Compound  Symmetry  System  Method  Remark  Result
Ga6IrRuBa2  Fm-3m, cubic  -  DFT (LDA)  -  density of states within about 0.4 eV of the Fermi energy 0.385 states/eV per atom
NiPdIr2(11-20) surface  R-3m, rhombohedral  8.1 Å thick film  DFT (r2SCAN)  -  average nearest-neighbor distance 2.541 Å; distance between the top and bottom atomic planes of the slab 6.953 Å; shortest nearest-neighbor distance 2.468 Å
ordered Sn0.2Ge0.2Si0.6  C2/m, monoclinic  neutral silicon vacancy defect (next to 1 Ge and 3 Sn), 30-atom host supercell, chemical potentials taken from the elemental phases  PET-OMAD-S (machine-learned potential)  -  defect formation energy 0.91 eV
WHf2Si3C6  P3m1, trigonal  -  DFT (r2SCAN)  -  lattice constant a 3.260 Å; length of lattice vector c 16.39 Å
WMn3O6  R-3, rhombohedral  substitutional tantalum impurity at the tungsten site (site 1 of 2), site fraction 1/4  AK13  not the ground state  reflectance R at λ = 589 nm 19.58 %; 589 nm refractive index 2.109; imaginary refractive index (589 nm) 0.907; 193 nm refractive index 2.146; imaginary refractive index (193 nm) 0.911
SrPdNiGa5  Imm2  (010) surface, 7.1 Å film  DFT (LDA)  -  density of states within about 0.2 eV of the Fermi energy 0.539 states/eV per atom
ZnYPS  -  neutral phosphorus on the sulfur site in a sheet, supercell of 32 atoms  r²SCAN+D3(BJ)  doubtful: differences from other cells or methods may come from unequal k-meshes, smearings or other settings  largest on-site spin moment 0.442 μB
Ir7Fe5  Cmmm, orthorhombic  -  DFT-PBEsol  not the ground state  atomic volume 12.7 Å3/atom
TaNiP  Pnma  -  DFT (r2SCAN)  -  lattice constant a 6.082 Å; b-axis length 3.560 Å; length of lattice vector c 7.062 Å; ρ 11.76 g/cm³; average nearest-neighbor distance 2.372 Å; shortest nearest-neighbor distance 2.264 Å
NiPt2CoFe6(1 1 0) surface  P4mm, tetragonal  5.8 Å thick film  SevenNet-l3i5 (machine-learned potential)  -  γ_surf 2.66 J/m^2
Ag2LaSi2(1 0 0) surface  I4/mmm, tetragonal  4.3 Å thick film  hybrid DFT (HSE06)  -  E_vac − E_F 3.68 eV
Fe3B2(1 0 1) surface  P4/mbm, tetragonal  5.0 Å thick film  PET-OMat-S (machine-learned potential)  -  γ_surf 2.79 J/m^2